Simulation summary

1. InGaZnO$_{4}$:Re (R3m, 11.1% substitution on the In site, [Re] = 1.4×10²¹ cm⁻³), crystal with separate Ga and Zn layers, neutral dopants in a periodic supercell, undoped r2SCAN lattice parameters, without SOC: TASK on r2SCAN geometries (remark: not checked against measurements) share of the conduction band edge on Re 1.5 %, spin splitting of the conduction band edge (minority minus majority) 0.040 eV